LiCoNi4Ga2 (R-3m), (01-18) surface / PBEsol / specific surface energy 1.67 J m-2
MgTaO (Cm) / r²SCAN / ΔH_f -1.94 eV per atom
SnTi3Ho (Pmma) / r²SCAN / atomic volume 21.2 Å^3/atom
SiAs2Se5 (P6_3/mmc) / r2SCAN+rVV10 / total magnetic moment per atom 0.00 μ_B/atom
TlPd3 (P6_3/mmc), temperature: 300 / Boltzmann equation in r2SCAN / average relative linewidth ⟨Γ/ω⟩ at 300 K from the r2SCAN phonon Boltzmann equation 4.20 % / Wigner coherence term as a fraction of the total lattice thermal conductivity at 300 K (r2SCAN, Boltzmann transport) 13.00 %
Sr3SiO5 (P4/ncc) / r²SCAN / calculated smallest direct band-gap energy E_g,dir 4.67 eV
ZrGdO4 (P-1) / r²SCAN (remark: the magnetic order is undecided) / maximum on-site magnetic moment 6.82 μ_B / volume magnetization μ_0M 0.00 T / min(E_non-FM) − E_FM -2 meV per magnetic atom
CaMgFeTe3 (P1) / r²SCAN / ΔH_f -0.96 eV per atom
WGa2N4 (I-42d) / r²SCAN / ρ 7.19 g cm⁻³ / formation energy ΔE_cp relative to the most competing phases 130 meV atom⁻¹ / atomization energy per atom 5.13 eV per atom
AlZrMoS5 (Imm2) / r2SCAN+rVV10 / atomic volume 19.8 Å^3/atom
Ti3NbFe6Sb4 (Cmm2), (021) surface / r²SCAN / specific surface energy 1.54 J m-2
Mn2O3 (C2/c) / r2SCAN+U / ρ 5.06 g cm⁻³ / formation energy ΔE_cp relative to the most competing phases 42 meV atom⁻¹ [measured: Mn2O3 (bixbyite, Tl2O3 type, Ia-3): density 5.032 g/cm³ (298 K, X-ray density)]